DFT results

| Formula | Space group | Case | Method | Cell parameter a [Å] | Unit-cell edge length c [Å] | ⟨dNN⟩ (dopant site, 10-fold coordination) [Å] | ΔV/V (per-atom volumes) [%] |
|---|---|---|---|---|---|---|---|
| tetragonal CsO2 | #139 | substitutional barium on the cesium site, 1/8 substitution | GGA-PBE | 4.378 | 7.244 | 2.830 | -5.164 |